At the r2SCAN+rVV10 level, an O vacancy near the interface of amorphous Al2O3 on SnO(001) (2.6 Å into the amorphous Al2O3 from interface 2, at a site bonded to 3 Al) (remark: one site in one model; one charge is only metastable; the same calculation in HSE06 missed its lab check) shows an E(+1/0) − E_V, with E_V of SnO of -0.37 eV.